1. Co2PBr in P-6m2, biaxially strained by -1.5% in the (0001) plane, cell otherwise fixed: DFT-PBE (remark: doubtful) DOS within ~0.2 eV of E_F 0.439 states/eV per atom
2. Bi2Pd in I4/mmm, -1.2% uniaxial strain along [110]: PBE+D3(BJ) DOS within ~0.2 eV of E_F 0.397 states/eV per atom, mean Fermi speed 9.071 10⁵ m/s, total energy per atom referenced to zero strain 0.734 meV/atom, σ_uniaxial (tensile > 0) -0.690 GPa
3. Au2AgSn intermetallic in P-6m2, biaxial ε_∥ = -0.8%, (0001) plane: BLYP DOS within ~0.2 eV of E_F 0.459 states/eV per atom, mean Fermi speed 7.966 10⁵ m/s, total energy per atom referenced to zero strain 0.500 meV/atom, ⟨σ_∥⟩ (tension positive) -0.344 GPa
4. AlCu intermetallic in Cmmm: DFT-PBE DOS within ~0.2 eV of E_F 0.259 states/eV per atom, mean Fermi speed 8.625 10⁵ m/s
5. BaPbRu2O6 in Imm2: DFT-PBE DOS within ~0.2 eV of E_F 0.388 states/eV per atom, spin polarisation in the vicinity of the Fermi level -38.59 %, max. atomic spin moment m_s 1.336 μ_B
6. Fe2LaAsN in Cmcm, biaxial ε_∥ = +2%, (100) plane: DFT-PBEsol DOS within ~0.2 eV of E_F 0.625 states/eV per atom, ⟨σ_∥⟩ (tension positive) 5.423 GPa
7. BaAs2 (barium arsenide) in P6/mmm: DFT-PBE DOS within ~0.2 eV of E_F 0.480 states/eV per atom, mean Fermi speed 4.133 10⁵ m/s
8. TiNbO4 (titanium niobium oxide) in I-4m2: DFT-PBE DOS within ~0.2 eV of E_F 0.563 states/eV per atom, spin polarisation in the vicinity of the Fermi level 61.07 %, max. atomic spin moment m_s 0.371 μ_B
9. InTi2C MAX phase, biaxial ε_∥ = +1.5%, (11-20) plane: DFT-PBEsol DOS within ~0.2 eV of E_F 0.315 states/eV per atom, total energy per atom referenced to zero strain 6.050 meV/atom, ⟨σ_∥⟩ (tension positive) 4.425 GPa
10. dicobalt arsenide in P4/nmm: DFT-PBEsol DOS within ~0.2 eV of E_F 1.273 states/eV per atom, spin polarisation in the vicinity of the Fermi level -55.97 %, max. atomic spin moment m_s 0.525 μ_B
11. WScSiGe in Pmc21: DFT-PBEsol DOS within ~0.2 eV of E_F 0.637 states/eV per atom
12. CaGe (calcium germanide) in Cmcm: DFT-PBEsol DOS within ~0.2 eV of E_F 0.438 states/eV per atom, mean Fermi speed 4.242 10⁵ m/s